Simulation summary

When TiV2Ga in Ama2 is calculated with r2SCAN (remark: metallic, and in good metals electrons carry most of the heat), the B/G is 1.77, the vl is 5.97 km/s, the transverse speed of sound is 3.39 km/s, the mean sound velocity vm is 3.77 km/s, the ΘD is 457 K and the theoretical minimum κL is 1.2 W/m-K.